| compound | space group | functional | result |
|---|---|---|---|
| La2NiPdCu | #11 | r2SCAN | shortest Ni–Ni distance 2.52 Å; shortest Ni–Cu distance 2.58 Å; shortest Pd–Cu distance 2.74 Å; shortest La–Ni distance 2.85 Å |
| MgGaAlO4 | #91 | r2SCAN | average QTAIM atomic volume of Mg 4.3 Å³; average QTAIM atomic volume of Ga 8.6 Å³; average QTAIM atomic volume of Al 3.2 Å³; average QTAIM atomic volume of O 12.8 Å³ |
| LiBSe3 | #2 | r2SCAN with spin–orbit coupling | band gap E_g including spin-orbit coupling (r2SCAN) 1.65 eV |
| La3Mg7Pt4 | #12 | r2SCAN | stiffness coefficient c11 105 GPa; stiffness coefficient c12 65.6 GPa; stiffness coefficient c13 39.6 GPa; stiffness coefficient c22 99.0 GPa; stiffness coefficient c23 61.7 GPa; stiffness coefficient c33 94.5 GPa |